First-principles data

Compound, Space group, System, Functional, Remark, Result
baddeleyite-type hafnium oxide, -, "substitutional Sr impurity at the Hf site adjacent to a substitutional W impurity at the Hf site (SrHf–WHf), charge +1, spin 1/2, about C1 symmetry, nucleus: O with 1 O at 2.07 Å and 4 Hf at 2.21 to 2.49 Å, 2.07 Å from the atom with the most spin", PBEsol on HSE06 geometries, this charge is never the stable one, "isotropic part of the ¹⁷O hyperfine tensor -59.2 MHz; axial component of the ¹⁷O hyperfine tensor, (A∥ − A_iso)/2 -65.2 MHz; ¹⁷O C_Q -5.76 MHz; net spin within the atom's Voronoi cell 0.412 electrons"
AlH3(N(CH3)3) adsorbed on Al-terminated θ-CuAl2(001) precovered with 2.2 Me-amd per nm², -, "1.83 nm² cell, Me-amd: N,N'-dimethylacetamidinate", r2SCAN+rVV10//rev-vdW-DF2, the same calculation in rev-vdW-DF2 missed its lab check on clean surfaces; the layer has a lower arrangement that the search missed, adsorbate binding energy (negative = attractive) -1.28 eV
inward diffusion of N at the Al-terminated NiAl(100) surface, -, "the most weakly bound atom of an adsorbed layer of 10.6 N atoms/nm² (7 per cell), with the others left on the surface, from its most stable site on the surface to that up to 2.15 Å deep", rev-vdW-DF2 + harmonic transition-state theory, not checked against measurements, log10 k (k in s⁻¹) at 200 °C -46.6; log10 k (k in s⁻¹) at 300 °C -36.2; log10 k (k in s⁻¹) at 400 °C -28.9
tetragonal CaCu9Cd2, #127, DFT-r2SCAN optimised crystal structure, DFT-HSE06, -, ⟨v_F⟩ 9.08 ×10⁵ m/s